Simulation summary

amorphous InGaZnO4, Zn atom (neighbours O at 1.89, 1.94, 1.95 and 1.99 Å; nearest metal Zn at 2.90 Å; 2.52 Å from the defect) at interstitial H (charge +1; as a hydroxyl; nearest metals In at 2.4 Å, Zn at 2.5 Å, Zn at 2.6 Å, In at 2.6 Å and Ga at 2.7 Å) by r2SCAN (remark: not checked against measurements; a learned potential made the glass; without the cell's charged background, about 0.2 eV higher per unit of positive charge; with the core hole its sign may differ) -> initial-state zinc 1s core-electron binding energy minus its mean value in the film without defects 0.25 eV, initial-state chemical shift of the Zn 1s XPS binding energy from the same atom's defect-free value 0.45 eV